ZrB₂ (#191), vacancy-mediated Mn diffusion, substituting for Zr, as a complex with a vacant Zr site by DFT-r2SCAN => net Bader charge of the Mn atom in the transition state 0.74 e, m_Mn at the TS 3.43 μ_B, V_rel (saddle point) -1.4 Å3, minimum Mn-B distance at the transition state 2.32 Å, minimum Mn-Zr distance at the transition state 2.65 Å
Mo₂C (#60), Mnᵢ diffusion, axes a < c < b by DFT-r2SCAN => manganese Bader net charge in the minimum-energy state 0.07 e, magnetic moment of the manganese atom in the minimum-energy configuration 1.83 μ_B, relaxation volume Ω_rel of the lowest-energy state 12.4 Å3, shortest Mn–C interatomic distance in the most stable configuration 2.17 Å, shortest Mn–Mo interatomic distance in the most stable configuration 2.33 Å
Pd₂Si (#189), Mnᵢ center by DFT-r2SCAN => Bader charge on Mn 0.83 e, magnetic moment on the Mn atom 4.07 μ_B, V_rel 17.5 Å3, shortest manganese-palladium distance 2.50 Å, shortest manganese-silicon distance 2.61 Å
interstitially incorporated Mn in amorphous Si₃N₄, net charge +1, mean of per-cell minimum-energy sites by DFT-r2SCAN (remark: a learned potential made the glass; the guest binds to a flaw of the glass in some cells) => Bader charge of Mn 1.29 e, N↑ − N↓ 4 μ_B